| Crystal | Symmetry | Case | Method | Result |
|---|---|---|---|---|
| Pb$_5$CdS$_6$ | No. 164 | - | r2SCAN | electron band mass 0.27 m_e |
| Ta$_4$W$_3$Al | No. 47 | - | r2SCAN | electron-phonon resistivity at 300 K 21.5 μΩ-cm |
| Ba$_3$SrNb$_2$O$_9$ | No. 164 | -3% (10$\bar{1}$0) biaxial strain | HSE06 | lowest zone-center optical phonon frequency (negative if imaginary) -113.8 cm^-1 |
| Au5InSb | P4/mmm | - | PBEsol | formation enthalpy -0.03 eV per atom |
| L12 TaCo$_3$ | No. 221 | - | HISS+SOC | theoretical bandgap energy 0.00 eV |
| CsKPdI$_3$Cl | No. 6 | - | PBEsol | shear sound speed (polycrystalline) 1.125 km/s; θ$_D$^el 108.3 K |
| NbCoGe | No. 129 | - | BEEF-vdW | V/N 14.4 Å^3/atom |
| Cu$_2$SiS$_3$ | No. 36 | +1.5% (010) biaxial strain | PBEsol | low-frequency dielectric constant 11.1 |